Compound; Space group; Theory; Remark; Result
In2Se3-tet/arsenene vdW heterojunction; -; r2SCAN+rVV10 with HSE06 band edges; this method failed a lab check: barrier for holes; valence band offset of the bottom layer with respect to the top layer -0.215 eV
P63/mmc Ti(0001) on Fm-3m HfO2(110); -; r2SCAN+rVV10; this method failed a lab check: work of separation; interfacial work of separation 2.67 J m-2
Sb₂Te₂Se/MoTeS vdW heterojunction; -; r2SCAN+rVV10 with HSE06 band edges; this method failed a lab check: barrier for holes; valence band offset of the bottom layer with respect to the top layer -0.928 eV
Pnma YF3(010) on F-43m BN(110); -; r2SCAN+rVV10 with HSE06 band edges; -; "valence band offset of the film with respect to the substrate -3.93 eV; conduction band offset of the film with respect to the substrate 0.591 eV"
SiO₂–Sc₃Au interface; -; r2SCAN with HSE06 band edges; "a learned potential made the glass; doubtful"; p-type barrier height 5.86 eV
Bi(01-12)–PbI₂ monolayer interface; -; r2SCAN+rVV10; -; "unrelaxed work of separation W_sep 0.226 J m-2; interfacial separation d_int 3.79 angstrom; work function Φ of the contact 4.17 eV; change in vacuum level upon adsorption of the 2D material -0.0972 eV"
NdZn(100) (Pm-3m)/Sb₂AsS₂(20-1) (C2/m) Schottky contact; -; r2SCAN+rVV10 with HSE06 band edges; "this method failed a lab check: a barrier's change between two metals on one substrate; 4f levels left out"; "n-type barrier height 0.0877 eV; p-type barrier height 0.519 eV"
LaSeF(0001) (P6₃/mmc) with a FeNi₃(111) (Pm-3m) overlayer; -; r2SCAN+rVV10; this method failed a lab check: work of separation; interfacial work of separation 1.38 J m-2
phosphorene/GaSe vdW heterojunction; -; HSE06 with r2SCAN's spin-orbit shift; -; "computed Eg(bottom layer) 2.98 eV; computed Eg(top layer) 1.55 eV"
PtS₂/WSi₂N₄ vdW heterojunction; -; HSE06 with r2SCAN's spin-orbit shift; -; "computed Eg(bottom layer) 2.73 eV; computed Eg(top layer) 2.62 eV"
CaZnF₄(001) (I4₁/a) with a LaAlO₃(01-12) (R-3c) overlayer; -; r2SCAN+rVV10; -; minimum interfacial distance 1.83 angstrom
ThCl₄(001) (I4₁/amd) on RbI(100) (Fm-3m); -; r2SCAN+rVV10 with HSE06 band edges; -; "valence band offset of the film with respect to the substrate -2.20 eV; conduction band offset of the film with respect to the substrate -1.72 eV"
La3AlO6; Cmc21; r2SCAN; -; bulk modulus B 125 GPa
P63/mmc Nb4AlC3(0001) on Fm-3m Al(111); -; r2SCAN+rVV10; -; "interfacial work of separation 3.73 J m-2; minimum interfacial distance 2.70 angstrom; contact potential difference Φ(film) − Φ(substrate) 0.498 eV"
R-3m Sb(0001) on Fm-3m CaTe(100); -; r2SCAN+rVV10 with HSE06 band edges; this method failed a lab check: a barrier's change between two metals on one substrate; "n-type barrier height 1.44 eV; p-type barrier height 0.584 eV"
KF(100) (Fm-3m) on LaN(100) (Fm-3m), coincidence cell 2; -; r2SCAN+rVV10 with HSE06 band edges; -; "valence band offset of the film with respect to the substrate -5.13 eV; conduction band offset of the film with respect to the substrate 2.63 eV"
AuSn(10-11) (P6₃/mmc)/Na₃P(0001) (P6₃/mmc) Schottky contact, coincidence cell 3; -; r2SCAN+rVV10 with HSE06 band edges; this method failed a lab check: a barrier's change between two metals on one substrate; "n-type barrier height 0.407 eV; p-type barrier height 0.750 eV"
chalcopyrite MgSnP₂; -; HSE06; -; "HSE06 conduction-band complexity factor 0.9; smallest principal electron effective mass (HSE06) 0.18 mₑ; effective mass m* of electrons along the axis of largest mass from the HSE06 hybrid functional 0.18 mₑ; min[E_CB2(k) − E_CB1(k)] for k near the CBM (HSE06) 0.14 eV; assured electron complexity factor (HSE06) 0.9; assured DOS mass md* for electrons from HSE06 0.17 mₑ"
CdS(10-10) (P6₃mc) with a NaI(110) (Fm-3m) overlayer; -; r2SCAN+rVV10; -; "interfacial work of separation 0.318 J m-2; minimum interfacial distance 2.77 angstrom; interface dipole Δ -0.674 eV"
F-43m InP(110) on R-3c LaAlO3(11-20); -; r2SCAN+rVV10 with HSE06 band edges; -; "valence band offset of the film with respect to the substrate 2.49 eV; conduction band offset of the film with respect to the substrate -1.37 eV"
LiPd₂Pt intermetallic; Cmmm; r2SCAN; -; formation energy per atom -0.4 eV per atom
GdTaO₄(001) (P2/c) with a ZnO(11-20) (P6₃mc) overlayer; -; r2SCAN+rVV10; -; "interfacial work of separation 2.02 J m-2; minimum interfacial distance 1.93 angstrom; interface dipole Δ -0.891 eV"
Pbcn W2C(010) on Cmc21 Si2N2O(110); -; r2SCAN+rVV10; this method failed a lab check: work of separation; interfacial work of separation 3.24 J m-2
Im-3m Nb(110) on Pm-3m YbHg(110), fit 2; -; r2SCAN+rVV10; -; "interfacial work of separation 2.57 J m-2; minimum interfacial distance 2.98 angstrom; contact potential difference Φ(film) − Φ(substrate) 1.37 eV"